Relaxed structures from a DFT study of the reaction N2H4(g) + H* → N2H3* + H2(g) (exchange with a surface group; the molecule's H atom bonds to the surface group's H atom, and the rest of the molecule stays on the surface) at a surface Ga atom on otherwise clean GaN(11-20)

They can include metastable forms, forms that only their symmetry keeps from distorting, and reference structures, such as a clean host or a free molecule. Many lattices were held, and may come from another functional. Learned potentials proposed many of the starting structures, and made any amorphous part.

A slab (40 Ga, 18 H and 40 N atoms), relaxed in r2SCAN+rVV10 with the first 32 atoms held:
98
Lattice="11.0051 0 0 0 10.3482 0 0 0 25" pbc="T T F"
H 3.844 2.071 6
H 9.347 2.071 6
H 1.658 4.658 6
H 7.161 4.658 6
H 3.844 7.245 6
H 9.347 7.245 6
H 1.658 9.832 6
H 7.161 9.832 6
H 1.394 2.281 6.458
H 6.897 2.281 6.458
H 4.109 4.868 6.458
H 9.611 4.868 6.458
H 1.394 7.455 6.458
H 6.897 7.455 6.458
H 4.109 10.042 6.458
H 9.611 10.042 6.458
Ga 0.917 0 7.284
Ga 6.42 0 7.284
N 0.917 1.949 7.284
N 6.42 1.949 7.284
Ga 4.585 2.587 7.284
Ga 10.088 2.587 7.284
N 4.585 4.536 7.284
N 10.088 4.536 7.284
Ga 0.917 5.174 7.284
Ga 6.42 5.174 7.284
N 0.917 7.123 7.284
N 6.42 7.123 7.284
Ga 4.585 7.761 7.284
Ga 10.088 7.761 7.284
N 4.585 9.71 7.284
N 10.088 9.71 7.284
Ga 3.647 0.026 8.87
Ga 9.148 0.025 8.873
N 3.687 1.974 8.895
N 9.19 1.973 8.894
Ga 1.854 2.615 8.873
Ga 7.356 2.621 8.875
N 1.818 4.562 8.897
N 7.306 4.566 8.908
Ga 3.654 5.201 8.877
Ga 9.142 5.198 8.874
N 3.687 7.146 8.895
N 9.19 7.145 8.893
Ga 1.853 7.786 8.874
Ga 7.356 7.783 8.874
N 1.815 9.734 8.894
N 7.317 9.732 8.891
Ga 0.902 0.03 10.462
Ga 6.414 0.027 10.464
N 0.936 1.983 10.465
N 6.444 1.979 10.468
Ga 4.608 2.611 10.458
Ga 10.097 2.616 10.467
N 4.574 4.561 10.48
N 10.066 4.566 10.464
Ga 0.899 5.205 10.464
Ga 6.419 5.207 10.52
N 0.931 7.156 10.465
N 6.435 7.155 10.457
Ga 4.603 7.795 10.46
Ga 10.092 7.788 10.468
N 4.568 9.746 10.46
N 10.069 9.74 10.462
Ga 3.653 0.017 12.103
Ga 9.153 0.016 12.108
N 3.67 1.977 12.076
N 9.178 1.963 12.083
Ga 1.845 2.614 12.107
Ga 7.363 2.626 12.114
N 1.845 4.562 12.08
N 7.301 4.562 12.121
Ga 3.662 5.222 12.066
Ga 9.129 5.183 12.108
N 3.662 7.149 12.071
N 9.171 7.134 12.079
Ga 1.843 7.792 12.107
Ga 7.336 7.754 12.119
N 1.83 9.737 12.075
N 7.342 9.713 12.065
Ga 6.247 0.11 13.44
Ga 0.719 5.333 13.433
Ga 4.792 7.902 13.433
Ga 0.736 0.151 13.458
Ga 4.783 2.666 13.451
Ga 10.27 2.733 13.463
Ga 10.259 7.906 13.46
N 4.601 4.544 13.645
N 6.445 1.926 13.657
N 0.946 1.966 13.675
N 10.072 4.545 13.655
N 0.937 7.14 13.67
N 6.427 7.126 13.657
N 4.559 9.717 13.658
N 10.071 9.721 13.667
Ga 6.532 5.25 13.84
H 4.104 4.802 14.498
H 7.113 4.634 15.131

A slab (40 Ga, 22 H and 42 N atoms), relaxed in r2SCAN+rVV10 with the first 32 atoms held:
104
Lattice="11.0051 0 0 0 10.3482 0 0 0 25" pbc="T T F"
H 3.844 2.071 6
H 9.347 2.071 6
H 1.658 4.658 6
H 7.161 4.658 6
H 3.844 7.245 6
H 9.347 7.245 6
H 1.658 9.832 6
H 7.161 9.832 6
H 1.394 2.281 6.458
H 6.897 2.281 6.458
H 4.109 4.868 6.458
H 9.611 4.868 6.458
H 1.394 7.455 6.458
H 6.897 7.455 6.458
H 4.109 10.042 6.458
H 9.611 10.042 6.458
Ga 0.917 0 7.284
Ga 6.42 0 7.284
N 0.917 1.949 7.284
N 6.42 1.949 7.284
Ga 4.585 2.587 7.284
Ga 10.088 2.587 7.284
N 4.585 4.536 7.284
N 10.088 4.536 7.284
Ga 0.917 5.174 7.284
Ga 6.42 5.174 7.284
N 0.917 7.123 7.284
N 6.42 7.123 7.284
Ga 4.585 7.761 7.284
Ga 10.088 7.761 7.284
N 4.585 9.71 7.284
N 10.088 9.71 7.284
Ga 3.65 0.031 8.873
Ga 9.146 0.026 8.87
N 3.692 1.977 8.901
N 9.188 1.972 8.891
Ga 1.859 2.614 8.872
Ga 7.352 2.622 8.876
N 1.817 4.561 8.897
N 7.306 4.566 8.907
Ga 3.655 5.198 8.878
Ga 9.141 5.197 8.874
N 3.687 7.146 8.895
N 9.19 7.145 8.891
Ga 1.855 7.786 8.873
Ga 7.355 7.782 8.875
N 1.817 9.734 8.892
N 7.316 9.731 8.889
Ga 0.899 0.03 10.454
Ga 6.413 0.032 10.459
N 0.932 1.982 10.464
N 6.444 1.981 10.465
Ga 4.606 2.609 10.485
Ga 10.092 2.617 10.461
N 4.575 4.563 10.477
N 10.065 4.567 10.467
Ga 0.899 5.203 10.463
Ga 6.418 5.203 10.52
N 0.93 7.155 10.464
N 6.434 7.153 10.457
Ga 4.602 7.792 10.46
Ga 10.091 7.786 10.465
N 4.567 9.745 10.467
N 10.068 9.739 10.462
Ga 3.654 0.033 12.1
Ga 9.14 0.018 12.099
N 3.676 1.983 12.088
N 9.174 1.963 12.073
Ga 1.858 2.613 12.088
Ga 7.341 2.628 12.123
N 1.849 4.562 12.081
N 7.302 4.567 12.122
Ga 3.677 5.214 12.071
Ga 9.126 5.182 12.112
N 9.168 7.133 12.078
N 3.662 7.152 12.074
Ga 1.845 7.788 12.102
Ga 7.33 7.751 12.118
N 1.83 9.735 12.069
N 7.333 9.708 12.058
Ga 0.715 0.134 13.426
Ga 6.252 0.129 13.427
Ga 10.257 2.735 13.441
Ga 0.729 5.337 13.43
Ga 4.79 7.91 13.435
Ga 10.25 7.904 13.454
N 6.436 1.937 13.638
Ga 4.701 2.633 13.606
N 4.601 4.551 13.643
N 0.937 1.953 13.669
N 10.082 4.544 13.658
N 0.933 7.147 13.671
N 6.426 7.135 13.665
N 4.547 9.733 13.688
N 10.053 9.722 13.67
Ga 6.498 5.245 13.829
H 4.082 4.822 14.482
H 2.016 2.462 15.148
H 7.101 4.65 15.129
H 3.792 0.911 15.191
N 3.919 1.925 15.344
N 2.763 2.634 15.849
H 4.685 2.042 16.005
H 2.466 2.178 16.71

A slab (40 Ga, 22 H and 42 N atoms), relaxed in r2SCAN+rVV10 with the first 32 atoms held:
104
Lattice="11.0051 0 0 0 10.3482 0 0 0 25" pbc="T T F"
H 3.844 2.071 6
H 9.347 2.071 6
H 1.658 4.658 6
H 7.161 4.658 6
H 3.844 7.245 6
H 9.347 7.245 6
H 1.658 9.832 6
H 7.161 9.832 6
H 1.394 2.281 6.458
H 6.897 2.281 6.458
H 4.109 4.868 6.458
H 9.611 4.868 6.458
H 1.394 7.455 6.458
H 6.897 7.455 6.458
H 4.109 10.042 6.458
H 9.611 10.042 6.458
Ga 0.917 0 7.284
Ga 6.42 0 7.284
N 0.917 1.949 7.284
N 6.42 1.949 7.284
Ga 4.585 2.587 7.284
Ga 10.088 2.587 7.284
N 4.585 4.536 7.284
N 10.088 4.536 7.284
Ga 0.917 5.174 7.284
Ga 6.42 5.174 7.284
N 0.917 7.123 7.284
N 6.42 7.123 7.284
Ga 4.585 7.761 7.284
Ga 10.088 7.761 7.284
N 4.585 9.71 7.284
N 10.088 9.71 7.284
Ga 3.645 0.036 8.873
Ga 9.146 0.024 8.876
N 3.687 1.982 8.9
N 9.18 1.97 8.889
Ga 1.851 2.614 8.874
Ga 7.349 2.615 8.88
N 1.815 4.562 8.894
N 7.325 4.563 8.89
Ga 3.649 5.198 8.863
Ga 9.157 5.199 8.877
N 3.692 7.147 8.895
N 9.194 7.147 8.897
Ga 1.855 7.784 8.879
Ga 7.361 7.791 8.876
N 1.813 9.731 8.893
N 7.312 9.737 8.9
N 4.603 4.567 10.442
Ga 0.894 0.017 10.462
Ga 6.405 0.042 10.473
N 0.908 1.968 10.452
N 6.428 1.99 10.47
Ga 4.588 2.608 10.5
Ga 10.071 2.605 10.469
N 10.072 4.556 10.467
Ga 0.903 5.195 10.478
Ga 6.437 5.217 10.46
N 0.936 7.148 10.471
N 6.451 7.171 10.481
Ga 4.607 7.813 10.454
Ga 10.102 7.785 10.474
N 10.054 9.737 10.475
N 4.564 9.758 10.466
N 1.862 4.54 12.042
Ga 3.651 5.224 11.988
Ga 9.14 0.006 12.133
Ga 3.639 0.051 12.108
N 3.658 1.995 12.091
N 9.106 1.958 12.081
Ga 1.837 2.591 12.076
Ga 7.269 2.614 12.149
N 7.367 4.562 12.073
Ga 9.218 5.188 12.134
N 9.183 7.132 12.091
N 3.684 7.158 12.062
Ga 1.85 7.759 12.125
Ga 7.374 7.818 12.128
N 1.83 9.709 12.067
N 7.306 9.762 12.11
Ga 0.716 0.091 13.435
Ga 10.214 2.722 13.424
Ga 6.366 5.376 13.439
Ga 4.783 7.941 13.429
Ga 6.198 0.216 13.485
Ga 10.317 7.833 13.477
N 0.865 1.905 13.608
N 4.642 4.644 13.55
Ga 0.939 5.194 13.617
N 6.295 2.039 13.694
N 10.16 4.537 13.677
N 0.991 7.069 13.7
N 6.461 7.186 13.704
N 4.54 9.74 13.674
N 10.066 9.652 13.671
Ga 4.492 2.7 13.75
H 4.156 4.99 14.379
H 1.364 3.112 14.937
N 2.11 3.799 15.141
H 7.085 3.95 15.095
N 3.329 2.952 15.27
H 7.358 4.622 15.33
H 2.987 2.074 15.655
H 1.958 4.2 16.064

A slab (40 Ga, 22 H and 42 N atoms), relaxed in r2SCAN+rVV10 with the first 32 atoms held:
104
Lattice="11.0051 0 0 0 10.3482 0 0 0 25" pbc="T T F"
H 3.844 2.071 6
H 9.347 2.071 6
H 1.658 4.658 6
H 7.161 4.658 6
H 3.844 7.245 6
H 9.347 7.245 6
H 1.658 9.832 6
H 7.161 9.832 6
H 1.394 2.281 6.458
H 6.897 2.281 6.458
H 4.109 4.868 6.458
H 9.611 4.868 6.458
H 1.394 7.455 6.458
H 6.897 7.455 6.458
H 4.109 10.042 6.458
H 9.611 10.042 6.458
Ga 0.917 0 7.284
Ga 6.42 0 7.284
N 0.917 1.949 7.284
N 6.42 1.949 7.284
Ga 4.585 2.587 7.284
Ga 10.088 2.587 7.284
N 4.585 4.536 7.284
N 10.088 4.536 7.284
Ga 0.917 5.174 7.284
Ga 6.42 5.174 7.284
N 0.917 7.123 7.284
N 6.42 7.123 7.284
Ga 4.585 7.761 7.284
Ga 10.088 7.761 7.284
N 4.585 9.71 7.284
N 10.088 9.71 7.284
Ga 3.646 0.026 8.87
Ga 9.152 0.022 8.876
N 3.687 1.974 8.893
N 9.19 1.971 8.893
Ga 1.852 2.616 8.873
Ga 7.36 2.62 8.872
N 1.816 4.562 8.897
N 7.308 4.565 8.906
Ga 3.649 5.202 8.873
Ga 9.145 5.204 8.875
N 3.684 7.146 8.894
N 9.196 7.15 8.898
Ga 1.848 7.787 8.879
Ga 7.362 7.782 8.873
N 1.816 9.735 8.893
N 7.318 9.731 8.891
Ga 0.903 0.027 10.463
Ga 6.416 0.027 10.461
N 0.937 1.982 10.463
N 6.443 1.979 10.466
Ga 4.607 2.61 10.453
Ga 10.098 2.614 10.465
N 4.57 4.561 10.477
N 10.065 4.564 10.466
Ga 0.896 5.21 10.464
Ga 6.414 5.205 10.509
N 0.936 7.157 10.47
N 6.426 7.153 10.455
Ga 4.593 7.797 10.459
Ga 10.095 7.786 10.496
N 4.569 9.748 10.462
N 10.073 9.741 10.464
Ga 3.648 0.012 12.103
Ga 9.171 0.007 12.118
N 3.667 1.973 12.07
N 9.18 1.964 12.08
Ga 1.839 2.615 12.106
Ga 7.37 2.624 12.104
N 1.838 4.563 12.081
N 7.298 4.561 12.111
Ga 3.648 5.227 12.055
Ga 9.13 5.198 12.102
N 9.175 7.143 12.08
N 3.662 7.153 12.079
Ga 1.819 7.792 12.134
Ga 7.349 7.753 12.09
N 1.83 9.738 12.077
N 7.347 9.713 12.064
Ga 6.251 0.12 13.426
Ga 4.779 2.66 13.434
Ga 0.716 5.348 13.437
Ga 4.797 7.903 13.428
Ga 0.721 0.147 13.451
Ga 10.272 2.74 13.458
N 4.596 4.542 13.634
Ga 10.159 7.852 13.638
N 6.447 1.936 13.656
N 0.946 1.967 13.674
N 10.06 4.554 13.667
N 0.913 7.15 13.673
N 6.449 7.129 13.672
N 4.57 9.717 13.661
N 10.066 9.732 13.683
Ga 6.503 5.226 13.8
H 4.094 4.797 14.486
H 7.982 7.247 14.762
H 7.114 4.678 15.12
N 8.938 7.353 15.181
H 9.202 6.467 15.609
H 9.169 9.255 15.671
N 8.952 8.395 16.184
H 8.009 8.483 16.555

A slab (40 Ga, 22 H and 42 N atoms), relaxed in r2SCAN+rVV10 with the first 32 atoms held:
104
Lattice="11.0051 0 0 0 10.3482 0 0 0 25" pbc="T T F"
H 3.844 2.071 6
H 9.347 2.071 6
H 1.658 4.658 6
H 7.161 4.658 6
H 3.844 7.245 6
H 9.347 7.245 6
H 1.658 9.832 6
H 7.161 9.832 6
H 1.394 2.281 6.458
H 6.897 2.281 6.458
H 4.109 4.868 6.458
H 9.611 4.868 6.458
H 1.394 7.455 6.458
H 6.897 7.455 6.458
H 4.109 10.042 6.458
H 9.611 10.042 6.458
Ga 0.917 0 7.284
Ga 6.42 0 7.284
N 0.917 1.949 7.284
N 6.42 1.949 7.284
Ga 4.585 2.587 7.284
Ga 10.088 2.587 7.284
N 4.585 4.536 7.284
N 10.088 4.536 7.284
Ga 0.917 5.174 7.284
Ga 6.42 5.174 7.284
N 0.917 7.123 7.284
N 6.42 7.123 7.284
Ga 4.585 7.761 7.284
Ga 10.088 7.761 7.284
N 4.585 9.71 7.284
N 10.088 9.71 7.284
Ga 3.649 0.031 8.869
Ga 9.145 0.026 8.87
N 3.691 1.977 8.896
N 9.187 1.973 8.893
Ga 1.857 2.614 8.873
Ga 7.352 2.621 8.879
N 1.817 4.561 8.896
N 7.307 4.566 8.908
Ga 3.655 5.199 8.877
Ga 9.141 5.198 8.874
N 3.686 7.146 8.894
N 9.189 7.145 8.892
Ga 1.854 7.786 8.873
Ga 7.355 7.783 8.875
N 1.815 9.734 8.893
N 7.316 9.731 8.89
Ga 0.895 0.029 10.454
Ga 6.413 0.033 10.46
N 0.926 1.982 10.465
N 6.446 1.981 10.47
Ga 4.607 2.61 10.477
Ga 10.087 2.617 10.467
N 4.576 4.563 10.474
N 10.064 4.567 10.467
Ga 0.898 5.203 10.461
Ga 6.419 5.203 10.52
N 0.928 7.155 10.463
N 6.436 7.153 10.458
Ga 4.605 7.791 10.458
Ga 10.089 7.786 10.466
N 4.569 9.742 10.46
N 10.063 9.739 10.463
Ga 3.652 0.032 12.083
Ga 9.137 0.02 12.101
N 3.672 1.981 12.063
N 9.174 1.966 12.087
Ga 1.855 2.609 12.089
Ga 7.336 2.627 12.139
N 1.848 4.56 12.078
N 7.3 4.566 12.124
Ga 3.674 5.213 12.065
Ga 9.124 5.179 12.113
N 3.661 7.15 12.07
N 9.167 7.132 12.08
Ga 1.845 7.79 12.099
Ga 7.33 7.752 12.122
N 1.828 9.736 12.068
N 7.329 9.71 12.064
Ga 0.718 0.142 13.432
Ga 6.245 0.134 13.43
Ga 0.723 5.338 13.421
Ga 4.786 7.907 13.431
Ga 10.276 2.73 13.456
Ga 10.256 7.906 13.451
Ga 4.666 2.623 13.605
N 4.593 4.548 13.644
N 6.41 1.944 13.651
N 0.964 1.958 13.695
N 10.082 4.54 13.657
N 0.937 7.145 13.668
N 6.42 7.13 13.663
N 4.542 9.73 13.675
N 10.058 9.722 13.663
Ga 6.499 5.24 13.827
H 4.091 4.873 14.472
H 3.797 0.796 14.997
N 3.648 1.812 15.148
H 2.631 1.964 15.059
H 7.083 4.647 15.137
H 5.093 2.042 16.489
N 4.076 2.124 16.508
H 3.901 3.119 16.636

A slab (40 Ga, 22 H and 42 N atoms), relaxed in r2SCAN+rVV10 with the first 32 atoms held:
104
Lattice="11.0051 0 0 0 10.3482 0 0 0 25" pbc="T T F"
H 3.844 2.071 6
H 9.347 2.071 6
H 1.658 4.658 6
H 7.161 4.658 6
H 3.844 7.245 6
H 9.347 7.245 6
H 1.658 9.832 6
H 7.161 9.832 6
H 1.394 2.281 6.458
H 6.897 2.281 6.458
H 4.109 4.868 6.458
H 9.611 4.868 6.458
H 1.394 7.455 6.458
H 6.897 7.455 6.458
H 4.109 10.042 6.458
H 9.611 10.042 6.458
Ga 0.917 0 7.284
Ga 6.42 0 7.284
N 0.917 1.949 7.284
N 6.42 1.949 7.284
Ga 4.585 2.587 7.284
Ga 10.088 2.587 7.284
N 4.585 4.536 7.284
N 10.088 4.536 7.284
Ga 0.917 5.174 7.284
Ga 6.42 5.174 7.284
N 0.917 7.123 7.284
N 6.42 7.123 7.284
Ga 4.585 7.761 7.284
Ga 10.088 7.761 7.284
N 4.585 9.71 7.284
N 10.088 9.71 7.284
Ga 3.646 0.025 8.87
Ga 9.151 0.022 8.875
N 3.686 1.974 8.893
N 9.189 1.971 8.892
Ga 1.852 2.615 8.872
Ga 7.358 2.62 8.873
N 1.816 4.561 8.896
N 7.307 4.566 8.907
Ga 3.65 5.202 8.873
Ga 9.144 5.205 8.873
N 3.685 7.147 8.894
N 9.196 7.149 8.898
Ga 1.848 7.787 8.88
Ga 7.361 7.782 8.875
N 1.815 9.734 8.893
N 7.317 9.731 8.89
Ga 0.902 0.025 10.464
Ga 6.416 0.026 10.462
N 0.936 1.981 10.463
N 6.442 1.979 10.466
Ga 4.606 2.61 10.453
Ga 10.098 2.611 10.463
N 4.57 4.561 10.478
N 10.067 4.562 10.464
Ga 0.897 5.211 10.461
Ga 6.413 5.207 10.51
N 0.935 7.158 10.474
N 6.428 7.155 10.459
Ga 4.595 7.797 10.46
Ga 10.093 7.788 10.496
N 4.568 9.748 10.461
N 10.071 9.742 10.461
Ga 3.65 0.012 12.104
Ga 9.168 0.004 12.117
N 3.666 1.973 12.069
N 9.178 1.963 12.078
Ga 1.839 2.612 12.105
Ga 7.367 2.623 12.104
N 1.837 4.561 12.079
N 7.298 4.561 12.112
Ga 3.649 5.228 12.055
Ga 9.128 5.196 12.088
N 9.175 7.14 12.081
N 3.661 7.153 12.079
Ga 1.822 7.793 12.138
Ga 7.346 7.753 12.105
N 1.831 9.738 12.077
N 7.345 9.713 12.063
Ga 0.716 0.143 13.449
Ga 6.255 0.118 13.433
Ga 4.779 2.659 13.434
Ga 0.72 5.349 13.427
Ga 4.8 7.904 13.429
Ga 10.269 2.729 13.457
N 4.594 4.541 13.635
Ga 10.155 7.865 13.634
N 6.446 1.937 13.656
N 0.945 1.965 13.673
N 10.061 4.548 13.665
N 6.448 7.132 13.681
N 0.917 7.151 13.684
N 4.57 9.719 13.66
N 10.063 9.73 13.677
Ga 6.499 5.236 13.8
H 4.092 4.797 14.486
H 9.204 5.958 14.896
H 7.115 4.662 15.11
N 9.148 6.963 15.143
H 8.162 7.251 15.102
H 10.706 7.224 16.348
N 9.694 7.236 16.451
H 9.447 6.462 17.063
